First-principles data

* initially bare W(110), then modified (added F: 4.7 per nm²), recoil ejection of W from the surface, kick along the outward normal to the W atom, which has 10 W-W and 1 W-F bonds to the surface and lies 1.59 Å below the highest atom, 0.85 nm² cell at 0 K, one trajectory after a recoil of 11.67 eV: r²SCAN molecular dynamics vertical rise Δz of W at 15.73 fs 0.54 Å, vertical rise Δz of W at 33.07 fs 1.07 Å, vertical rise Δz of W at 49.13 fs 1.51 Å, vertical rise Δz of W at 72.01 fs 2.07 Å, vertical rise Δz of W at 94.9 fs 2.54 Å, vertical rise Δz of W at 124.32 fs 3.05 Å
* GaN (10-10) facet with one Ga–NH₂ bond per top Ga and one N–H bond per top N, reaction NH2* + H2O2 → OOH* + NH3 (surface group's replacement), 0.99 nm² cell: transition-state theory on r²SCAN+rVV10 (remark: not checked against measurements) log10 of the barrier-crossing rate in s⁻¹ per vacant site from the gas phase at 100 °C and 1 Torr 1.0, log10 of the barrier-crossing rate in s⁻¹ per vacant site from the gas phase at 200 °C and 1 Torr 0.9, log10 of the barrier-crossing rate in s⁻¹ per vacant site from the gas phase at 300 °C and 1 Torr 0.8, log10 of the barrier-crossing rate in s⁻¹ per vacant site from the gas phase at 400 °C and 1 Torr 0.8, log10(k/s⁻¹) from the adsorbed state at 100 °C 1.4, log10(k/s⁻¹) from the adsorbed state at 200 °C 3.7
* gas-phase protolysis Ru(MeCp)2 + CH3OH → Ru(CH3O)(MeCp) + MeCpH, MeCpH: 1-methylcyclopentadiene: ωB97X-D3(BJ) ΔS‡(298 K, 1 bar) relative to separated reactants on the singlet surface -153.1 J/(mol K), ZPE correction to the singlet barrier height measured from the isolated reactants -10.6 kJ mol⁻¹
* Al(C₂H₅)₂I(ads) → Al(C₂H₅)₂(ads) + I(ads) on Al/Cu-terminated η2-CuAl(001) in the b < c < a axis setting: harmonic transition-state theory on rev-vdW-DF2 (remark: this method missed its lab check on barriers; the saddle has no imaginary mode on a rigid slab) log10(k_1/s⁻¹), forward step, T = 200 °C 8.7, log10(k_1/s⁻¹), forward step, T = 300 °C 9.5, log10(k_1/s⁻¹), forward step, T = 400 °C 10.0, log10 of the reverse reaction rate per site in s⁻¹ at unit coverages and 300 °C 9.7, log10 γ at 300 °C, γ = reaction probability per gas-surface collision 0.0
* Pt_Si defect 5.1 Å beneath the Si/Ti-terminated (0001) surface of Ti₅Si₃: rev-vdW-DF2 (remark: this method missed its lab check on pure metals) E_sub (Pt replacing Si, solid Pt and Si as references) 0.46 eV
* dissociation of adsorbed cyclo[CH(SiI₃)CHCHCHCH] into adsorbed Cp and adsorbed SiI₃ on Ni/Si-terminated NiSi(010), with axes b < a < c: RPBE//rev-vdW-DF2 activation barrier relative to the adsorbed reactant 1.13 eV, E_TS relative to the gas-phase reactant 0.47 eV
* In-Ga-Zn oxide (amorphous, 2:1:3 metal atomic ratio), Zn atom (bonded to 4 O; 3.98 Å from the defect) (the lower in shift of 2 such) at an O vacancy (charge +2; the missing O was bonded to 3 In and 1 Zn; nearest metals In at 2.2 Å, Zn at 2.4 Å, In at 2.4 Å, In at 2.5 Å and Zn at 2.8 Å): r²SCAN (remark: not checked against measurements; a learned potential made the glass; without the cell's charged background, about 0.2 eV higher per unit of positive charge; with the core hole its sign may differ) Zn 1s binding energy shift in the initial-state approximation, relative to the Zn mean in the pristine film 0.13 eV, Zn 1s BE shift (initial state only, same atom, defective minus pristine) 0.23 eV
* Ni solute at the Rh(111)∥BLG coincidence-lattice interface, substituting on the most compressed Rh site, one solute atom per 0.81 nm², matched at 13:16 surface cells, rotated by 13.9°, graphene strained by -1.6% and -1.6%: r²SCAN+rVV10 (remark: not checked against measurements; an idealized interface, with no sites tried inside the graphene) E_seg relative to a substitutional site in bulk Rh (negative if bound) -0.22 eV
* SiO₂ on pseudomorphic Si₀.₇₅Ge₀.₂₅(001) with the in-plane lattice constant of Si, Si dangling bond (backed by two Si and one Ge, a model of the Pb1 centre) near the interface, 1.0 Å into the Si0.75Ge0.25 from interface 1, total charge 0, reaction: Si-Cl + H2O → Si-OH + HCl: HSE06 (remark: one path at one site in one model; not checked against measurements) forward energy barrier 1.24 eV, backward barrier 0.67 eV, energy change of the reaction (products minus reactants) 0.57 eV
* a Si dangling bond (backed by three C) near the interface of Al2O3 on 4H-SiC(0001), 0.9 Å into the 4H-SiC from interface 1, the Si face, (0001), of 4H-SiC against Al2O3, total charge -1, reaction: among the atoms of Si-H + H in a bond of the channel, a step that breaks C-H, Si-H, O-Al and Al-O and forms Si-C, Si-H, O-Al, Al-O, Al-H, Al-O, O-Al and Al-H: r²SCAN (remark: one path at one site in one model; not checked against measurements) energy change of the reaction (products minus reactants) -2.51 eV
* B1 magnesium oxide, Os on the Mg site (Os_Mg), net spin 3 μB at charge +3 and 2 μB at charge +2: HISS mass-weighted lattice relaxation ΔQ between the +3 and +2 charge states 1.05 amu^½ Å, largest shift in atomic position between the relaxed +3 and +2 charge states 0.09 Å
* monoclinic P21/c ZrO₂ co-doped with Sc (12.5%) and Mo (6.25%) on the cation sublattice, stress-free, one quasi-random Zr26Sc4Mo2O64 cell: r²SCAN+rVV10 ρ 5.662 g/cm³, effective polar phonon frequency ω_eff 342 cm⁻¹
* Ag diffusion along the coincidence-site-lattice interface between Cu(111) and Ti(0001), matched at 4:3 surface cells, rotated by 30°, Ti strained by -0.6% and -0.6%: PBEsol (remark: the same calculation in r2SCAN missed its lab check; an idealized interface; may depend on the cell's width) E_m(Ag_i) along [-101], interstitial or interstitialcy 1.14 eV, E_m(Ag_i) along [1-21], interstitial or interstitialcy 1.14 eV
* gaseous CoCp(SMe2), name: (cyclopentadienyl)(dimethyl sulfide)cobalt: ωB97X-D3(BJ) zero-point energy 4.409 eV
* MgZnO₂, Pmc2₁ phase, with 12.5% of Mg replaced by Nb (2.6 × 10^21 cm^-3), ordered alloy, periodic array of neutral dopants, at the undoped r2SCAN lattice, site symmetry m: r²SCAN (remark: not checked against measurements) mean nearest-neighbour distance of niobium 2.058 Å, shortest distance from Nb to an atom in its first coordination shell 2.022 Å, longest bond length around Nb 2.159 Å, magnitude of the Nb off-centring from the lattice site 0.33 Å, mag. moment/dopant 2.06 μB, average first-nearest-neighbor (1NN) distance at the host site prior to substitution 1.964 Å
* amorphous In-Zn oxide (In:Zn = 1:5), O atom (bonded to 4 Zn at 1.99 to 2.20 Å), defect-free, quenched sample 5: LAK on r²SCAN geometries (remark: such values missed their lab check; a learned potential made the glass) ¹⁷O quadrupole coupling constant (C_Q) 2.51 MHz
* (2×1)-reconstructed diamond(100) surface, each dimer carbon bonded to a single H, etch step (*C)2(*CH)CH + H2O(g) → (*C)(*CH)CH(OH) + *CH (H2O breaking the C-C back bond), 1.01 nm² cell: r²SCAN+rVV10 (remark: not checked against measurements) adsorption energy E_ads before reaction (negative = exothermic) -0.14 eV, ΔE_rxn from isolated reactants to product 3.49 eV
* CH₂CH₂I on CH₂CHCH₂-precovered Ru(0001) (2.9 CH₂CHCH₂/nm²), 1.02 nm² cell: rev-vdW-DF2 (remark: an adsorbed state may be short-lived) net QTAIM charge on the adsorbate -0.24 e, adsorption-induced work function change -0.36 eV, highest unscaled harmonic adsorbate frequency ω_max 3046 cm⁻¹
* OH-terminated α-cristobalite SiO₂(101) with 4.9 single Si-OH groups per nm², band of the O-H stretch of hydrogen-bonded OH bonded to Hf and Si (one mode per cell) at the reacting site before the step O-HfCl3* + tBuOH → O-HfCl2(OtBu)* + HCl (earlier: HfCl4 binds at O-H and loses Cl as HCl), 1.6 nm² cell: r²SCAN+rVV10 (remark: such values missed their lab check in r2SCAN+rVV10; rough for a hydrogen-bonded group) 0→1 transition wavenumber (Morse oscillator estimate) 3326 cm⁻¹
* CH₃CH₂C(O)CHCCCH* → CH₂CH₂C(O)CHCCCH* + H* on Ir(100): rev-vdW-DF2 (remark: this method missed its lab check) activation barrier relative to the adsorbed reactant 0.42 eV
* the aqueous reaction H3PO4 + SiF3(OAl(OH)2(H2O)) → SiF3(OP(O)(OH)2) + Al(OH)3(H2O), undissociated molecules at 1 mol/L in pure water, no explicit solvent: r²SCAN-D4/SMD//B3LYP-D4 (remark: checked against only a few measurements) ΔG of reaction (25 °C) 52.1 kJ mol⁻¹
* H_i in the interfacial region of SiO₂ on Ge(001), 0.4 Å into the amorphous SiO2 from interface 2, bonded to 1 O at charge +1, bonded to 1 O at charge -1: HSE06 (remark: one site in one model; a metastable level; includes a wider rearrangement of the stack; its rebonding leaves an atom further out short of a bond; the H stays a proton, with its electrons on the stack's own atoms; its depth differs with its charge; this method missed its lab check; includes rebonding) ε_vert(0→-1) − E_V(Ge) 0.73 eV, energy gained by relaxing the defect in charge state -1 from the geometry of charge state 0 0.65 eV, 1D configuration coordinate offset ΔQ, charge states 0/-1 16.4 amu^½ Å
* reaction CO* → C* + O* on Si-terminated Mo3Si(110) precovered with 3.0 CO per nm², 1.35 nm² cell: rev-vdW-DF2 (remark: this method missed its lab check on clean surfaces' barriers) activation barrier relative to the adsorbed reactant 1.84 eV, E_a,rev (from separately adsorbed products) 1.31 eV, transition-state destabilisation relative to the clean surface, both energies referenced to the gas (positive = less stable) -0.13 eV
* monoclinic ZrO2 in P21/c, N on O's site next to Nb on Zr's site, charge +1, spin 1/2, on the O site with 3 Zr at a mean 2.09 Å, about C1 symmetry, nucleus: Zr with 6 O at 2.03 to 2.27 Å and 1 N at 2.25 Å, 2.25 Å from the atom with the most spin: PBEsol on HSE06 geometries (remark: this charge is never the stable one) spin density integrated over the atom's Voronoi cell -0.007 electrons
* one sulfur atom introduced into the amorphous W₂N structure, in one cell, at the most stable site, with nearby atoms W 2.37, W 2.40, W 2.44, W 2.54, W 2.55, N 2.61, N 2.63, W 2.71 Å away, without zero-point energy: RPBE on rescaled r²SCAN geometries (remark: not checked against measurements; a most stable site has a host atom moved to another place, and a lower one may have been missed; a learned potential made the glass) solution energy E_s per dissolved atom at the energetically preferred site, from S₂ gas (spin S = 1) -1.12 eV
* amorphous In-Ga-O with In:Ga = 3:1, O atom (bonded to 3 In; 1.97 Å from the defect) at interstitial H (charge +1; as a hydroxyl; nearest metals In at 2.4 Å, In at 2.6 Å, In at 2.6 Å, In at 2.8 Å and In at 2.9 Å): LAK on r²SCAN geometries (remark: such values missed their lab check; a learned potential made the glass) ¹⁷O quadrupole coupling constant (C_Q) 4.92 MHz
* free-standing fluorite (Fm-3m) CeO₂(111) slab with 5 cation layers, with 1 × (O replaced by 2 Cl) on each face per 51 Å² cell: PBEsol on r²SCAN+rVV10 geometries (remark: not checked against measurements) specific surface energy (mean of both faces, relative to the crystal and free HCl and H2O at 0 K) 0.33 J/m², energy relative to the bulk cubic (fluorite, Fm-3m) phase and free HCl and H2O at 0 K 104.8 meV per cation, reaction energy relative to the bare film per O replaced by 2 Cl, consuming HCl and releasing H₂O (negative if favorable) -1.584 eV, absolute difference in E_vac between the top and bottom surfaces 0.00 eV
* Si substituting for Al near the a-Al₂O₃/a-SiO₂ interface, 1.7 Å into the amorphous Al2O3 from interface 2, at a site bonded to 4 O: r²SCAN (remark: one site in one model; shallow levels aren't counted; includes a wider rearrangement of the stack) equilibrium trap charge state with E_F at E_v of a-Al₂O₃ 1 e, q at E_F = E_CBM of amorphous Al₂O₃ -1 e
* cubic yttria in Ia-3, O–Al complex (Oᵢ–Al_Y), in its lowest form at each charge: DD-r²SCAN (remark: not checked against measurements) lowest of the three principal elastic dipole components, charge +2, Fermi level pinned to the VBM (positive = lattice dilation) -10.0 eV, P_2 (principal elastic dipole components ordered P_1 ≤ P_2 ≤ P_3, positive = expansive), q = +2, E_F = E_VBM -5.8 eV, P_1 in the +2 charge state for E_F = E_v (elastic dipole principal values ordered P_1 ≥ P_2 ≥ P_3, positive for dilatation of the crystal) 3.8 eV
* SiO₂ layer on the (110) surface of silicon, O atom (bonded to 2 Si at 1.60 to 1.72 Å with an angle of 138°; 3.4 Å from the defect's centre; 0.1 Å into the amorphous SiO2 from the interface) at interstitial H (charge -1; 2.6 Å into the Si from the interface) in a stack: r²SCAN ΔSCF on HSE06 geometries (remark: atoms' shifts narrowly missed their lab check; one small model of the interface) oxygen 1s binding energy minus its average over the interior of the amorphous SiO₂ lacking the defect -2.27 eV
* interstitial Cl in amorphous InGaZnO4 (cooled at 3 K/ps), mean over sites: HSE06 (remark: a learned potential made the glass; not checked against measurements; a lower hop is often missed; one hop doesn't show how mobile it is) minimum hopping barrier E_b of Cl in charge state -1 1.15 eV
* adsorbate-free RuO₂(110), ordered monolayer of the sulfonic acid C12H26O3S (R-SO3H → RSO3* + H*, R = dodecyl, H* on a surface anion), 3.4 molecules per nm², 2 per cell: optB88-vdW on rev-vdW-DF2 geometries (remark: not checked against measurements; r2SCAN+rVV10's magnetism here may be an artefact; noisy by about 0.05 eV) bare-substrate work function 5.76 eV